Computed values

r2SCAN ΔSCF on r2SCAN+rVV10 geometries run on distorted cubic TaN(100) without adsorbates, surface Ta atom (bonded to 5 N, and to Cl of the adsorbate; 0.6 Å below the adsorbate-free surface's top heavy atom; one of 2 alike) beside intact adsorbed AlCl3, adsorbate coverage of 0.65 per nm² (remark: its lab check passed, but had no case like this; the thin slab distorts; the surface is metastable, as it has a lower form; the slab is probably too thin, so it may be 0.4 eV off) finished: core-level Ta 4f7/2 binding-energy shift (relative to the substrate's own line) = -0.11 eV, initial-state part of the Ta 4f7/2 shift (relative to the substrate's own line) = -0.21 eV, final-state (screening) part of the Ta 4f7/2 shift (relative to the substrate's own line) = 0.10 eV